DFT results

Formula; Space group; Case; Method; Remark; Result
fluorite calcium difluoride; -; native F interstitial adjacent to interstitial H (F_i–H_i); HSE06 hybrid DFT; -; "binding energy Eb (F_i^0 + H_i^+1 → (F_i–H_i)^+1, energy cost of separating the pair) 0.20 eV; binding energy Eb (F_i^-1 + H_i^+1 → (F_i–H_i)^0, energy cost of separating the pair) 1.48 eV; binding energy Eb (F_i^-1 + H_i^-1 → (F_i–H_i)^-2, energy cost of separating the pair) -0.35 eV"
trirutile Cr2TeO6 (0 0 1) surface; -; top layer half a plane of TeO2, then CrO2; r²SCAN+U; -; "E − E_VBM of occupied surface states 0.34 eV; surface LUMO depth below the bulk conduction band minimum 0.61 eV; isotropic part of the surface stress tensor (positive for tension) 0.9 N/m"
GdScS3; Pnma; (100) surface, ending in 2 S over Gd; r2SCAN meta-GGA; -; isotropic part of the surface stress tensor (positive for tension) 0.6 N/m
SrAg2Si2 (1 0 1) surface; I4/mmm; top layer half a plane of Sr, then Ag; r2SCAN meta-GGA; -; surface energy σ 1.00 J m-2
CaSnF6; R-3; Sn-on-Ca antisite defect (Sn_Ca); HSE06 hybrid DFT; further charges may be stable; "(+2/0) defect level above the top of the valence band 4.38 eV; (+2/0) defect level below the bottom of the conduction band 3.77 eV"
Pd(AsF6)2 (0 1 -2) surface; P-1; top layer half a plane of F, then half a plane of F, half a plane of PdAs2, half a plane of F, half a plane of F and 2 F; r²SCAN+rVV10; -; surface energy σ 0.30 J m-2
BiAlS3 (0 0 1) surface; P2_1/c; top layer S, then Al, from the bulk band edges; HSE06 hybrid DFT; -; VBM depth below vacuum 6.42 eV
zircon-type hafnium(IV) silicate; -; interstitial H adjacent to interstitial H (H_i–H_i); HSE06 hybrid DFT; -; "metastable (−1/−2) defect level above the top of the valence band 3.80 eV; metastable (−1/−2) defect level below the bottom of the conduction band 3.44 eV"
Hg2(AsO4)F; C2/c; substitutional Co impurity at the Hg site (Co_Hg), site 8f at 0.15 0.39 0.84; r²SCAN with HSE06 band edges; -; "number of singly occupied orbitals in the +1 charge state 4; number of singly occupied orbitals in the 0 charge state 3"
δ-tungstic oxide; -; interstitial Li (Li_i); r²SCAN with HSE06 band edges; -; "(+1/0) defect level above the top of the valence band 2.96 eV; (+1/0) defect level below the bottom of the conduction band 0.01 eV"
ZnIn2Te3Se; P1; (001) surface, ending in half a plane of In over Te, from the bulk band edges; r²SCAN+rVV10; -; conduction band minimum below the vacuum level 4.13 eV
SrCuInS3; P2_1/m; substitutional Mg impurity at the Cu site (Mg_Cu), in the growth that favours it most; r²SCAN with HSE06 band edges; further charges may be stable; "defect formation energy of the +1 charge state for EF at the valence band edge 0.03 eV; defect formation energy of the -1 charge state for EF at the valence band edge 3.38 eV"
Ba4Si2Te5Se3 (1 0 0) surface; P1; top layer half a plane of Se, then Ba2SiTe2 and TeSe, from the bulk band edges; HSE06 hybrid DFT; -; VBM depth below vacuum 5.50 eV
cubic boron monoarsenide; F-43m; substitutional Si impurity at the As site adjacent to interstitial H (Si_As–H_i); HSE06 hybrid DFT; -; "metastable (−1/−2) defect level above the top of the valence band 1.57 eV; metastable (−1/−2) defect level below the bottom of the conduction band 0.25 eV"
B2 rhodium aluminide; Pm-3m; Sr at infinite dilution; r2SCAN meta-GGA; it replaces Al; "E_sol at the solubility limit 2.45 eV; change in volume on solute incorporation 15.6 Å³ per solute atom"
NbCo2B (0 1 0) surface; P2_1/c; top layer 2 Co, then NbB; r2SCAN meta-GGA; -; isotropic part of the surface stress tensor (positive for tension) 3.6 N/m